{"compound": "amorphous Ga2O3", "system": "O atom (neighbours Ga at 1.87 Å (which has 4 O), Ga at 1.89 Å (4 O), Ga at 2.14 Å (5 O); 2.82 Å from the defect) at an O vacancy (charge +1; the missing O was bonded to 3 Ga; nearest metals Ga at 1.7 Å, Ga at 2.0 Å, Ga at 2.3 Å, Ga at 3.1 Å and Ga at 3.6 Å)", "method": "HSE06 on r²SCAN geometries", "remark": "a learned potential made the glass; this form is never the stable one in HSE06", "net s spin on the atom (in its PAW sphere) [electrons]": 0.008, "net p spin on the atom (in its PAW sphere) [electrons]": 0.051}
{"compound": "amorphous In-Ga-Zn oxide (In:Ga:Zn = 1:1:4)", "system": "O atom (bonded to 2 In and 1 Zn; 2.84 Å from the defect) at an O vacancy holding two H (charge +2; as one H on metal and a hydroxyl; the missing O was bonded to 1 In and 3 Zn; nearest metals Zn at 1.9 Å, Zn at 2.0 Å, Zn at 2.4 Å, In at 2.6 Å and Ga at 3.1 Å)", "method": "DFT (r2SCAN)", "remark": "such values missed their lab check; a learned potential made the glass", "quadrupole coupling C_Q of ¹⁷O [MHz]": 5.97, "field-gradient asymmetry η": 0.32}
{"compound": "Ge (Fd-3m) with In on 1.85% of the Ge sites (8.1×10²⁰ cm⁻³)", "system": "periodic array of neutral dopants, at the undoped r2SCAN lattice, no spin-orbit coupling, conduction band edge taken at L", "method": "TASK on r²SCAN geometries", "remark": "the same calculation in HSE06 missed its lab check", "rise of the absorption edge (undoped host with as many holes in jellium) [eV]": 0.745, "optical effective mass (undoped host with as many holes in jellium) [m_e]": 0.275, "unscreened plasma energy (undoped host with as many holes in jellium) [eV]": 2.02}
{"compound": "15 atomic planes of Ta-terminated cubic (rock-salt) TaN(111) sandwiched between two fcc Ir(111) electrodes", "system": "listed from the bottom up, matched at 4:3:4 surface cells, strained by up to 0.7%, each crystal's close-packed rows turned from the last one's by 30° then 30°, the two leads aligned", "method": "r²SCAN + Landauer transport", "remark": "this method missed its lab check on sharp joins of pure metals; an idealized interface; a lower structure may exist", "specific resistance [fΩ m²]": 2.11, "mean electron reflection probability [%]": 79.9, "Landauer conductance per area [×10¹⁵ S/m²]": 0.3783}
{"compound": "defect complex of Mg_In and H near the interface of amorphous Al2O3 on amorphous In3GaZn2O8", "system": "2.4 Å into the amorphous In3GaZn2O8 from interface 1", "method": "hybrid DFT (HSE06)", "remark": "one site in one model", "net spin moment (charge state -2) [μB]": 0.00}
{"compound": "F-terminated Si(111) with one F per top-layer Si atom", "system": "etch step (*Si)3Si• + CCl4(g) → (*Si)3SiCl + CCl3(g) (the dangling bond taking Cl from CCl4), 1.15 nm² cell", "method": "HSE06-D3(BJ)//r²SCAN+rVV10", "remark": "not checked against measurements", "adsorption energy before reaction (negative if bound) [eV]": -0.51, "reaction energy (from the separated reactants to the separated products) [eV]": -1.33, "reaction energy (from the separated reactants to the adsorbed products, before desorption) [eV]": -1.62, "desorption energy of the gaseous product [eV]": 0.29}
{"compound": "dissociative electron ionisation of an isolated FCN molecule into CF⁺, atomic nitrogen and 2 outgoing electrons", "system": "parent molecule: cyanogen fluoride", "method": "B2GP-PLYP-D3(BJ)//ωB97X-D3(BJ)", "remark": "this method's mean absolute error is over its lab check's limit", "thermochemical threshold energy at 0 K [eV]": 16.45}
{"compound": "SiGe (F-43m) with In on 6.25% of the Si sites (1.5×10²¹ cm⁻³)", "system": "ordered alloy, periodic array of neutral dopants, at the undoped r2SCAN lattice, no spin-orbit coupling", "method": "HSE06 on r²SCAN geometries", "remark": "not checked against measurements", "shift on doping of the lowest level into which the valence band edge splits [eV]": -0.980, "spectral weight of the lowest level into which the valence band edge splits [%]": 10, "shift on doping of the second-lowest level into which the valence band edge splits [eV]": 0.275, "spectral weight of the second-lowest level into which the valence band edge splits [%]": 87}
{"compound": "O vacancy in the vicinity of the a-InGaZnO4/a-HfO2 interface", "system": "6.3 Å into the amorphous InGaZnO4 from interface 1", "method": "hybrid DFT (HSE06)", "remark": "one site in one model; the glass itself may hold the carrier; a nearby site is lower; a lower state of another sort isn't counted; includes a wider rearrangement of the stack; a lower structure may be missing; this method missed its lab check", "transition level above valence band of amorphous InGaZnO4 (+2/0) [eV]": 2.40}
{"compound": "isolated Tl⁰–Pb⁰ atom pair", "system": "lowest electronic state found, classical scattering by the repulsive part of the potential, Pb striking Tl at rest, by laboratory energy", "method": "scalar-relativistic r²SCAN", "remark": "not checked against measurements", "nuclear stopping cross section (at 201 eV) [eV Å²]": 637, "nuclear stopping cross section (at 604 eV) [eV Å²]": 1280, "nuclear stopping cross section (at 2014 eV) [eV Å²]": 2540, "nuclear stopping cross section (at 6041 eV) [eV Å²]": 4370}
{"compound": "pristine (111) facet of Au", "system": "ordered monolayer of the thiol C11H24S (R-SH → RS* + ½ H2, R = undecyl), 3.92 molecules per nm², 2 per cell", "method": "rev-vdW-DF2", "remark": "this kind of calculation missed its lab check; without the metal adatoms that real thiolates bind; such tilts were far too large; without the herringbone reconstruction", "mean tilt of the tails from the surface normal [degrees]": 47.5}
{"compound": "gas-phase dissociative electron attachment e⁻ + BCl(OiPr) → BCl + OiPr⁻", "method": "ωB97M-V//ωB97X-D3(BJ)", "remark": "not checked against measurements", "thermochemical threshold energy at 0 K [eV]": 2.38}
{"compound": "the reaction SiH2N(C(CH3)(NCH3))(CH3)* → SiHN(C(CH3)(NCH3))(CH3)* + H* on Co(0001)", "method": "optB88-vdW//rev-vdW-DF2", "remark": "the same calculation in rev-vdW-DF2 missed its lab check", "activation barrier from the adsorbed reactant [eV]": 0.21}
{"compound": "isolated F⁰–I⁰ atom pair", "system": "lowest electronic state found, head-on collision, by centre-of-mass energy", "method": "scalar-relativistic LDA", "remark": "not checked against measurements", "distance of closest approach (at 1000 eV) [Å]": 0.4877, "distance of closest approach (at 3000 eV) [Å]": 0.3211}
{"compound": "a-InGaZnO (In:Ga:Zn = 1:3:6)", "system": "O atom (bonded to 1 Ga and 2 Zn at 1.82 to 1.94 Å), defect-free, quenched sample 4", "method": "LAK on r²SCAN geometries", "remark": "such values missed their lab check; a learned potential made the glass", "quadrupole coupling C_Q of ¹⁷O [MHz]": 4.39}
{"compound": "Zn/Si co-substituted wurtzite GaN with cation-site fractions of 16.7% Zn and 16.7% Si", "system": "(0001) film at 0% biaxial strain, one quasi-random Ga32Zn8Si8N48 cell", "method": "DFT (PBEsol)", "remark": "not checked against measurements", "longitudinal sound speed along c at open circuit [km/s]": 8.15}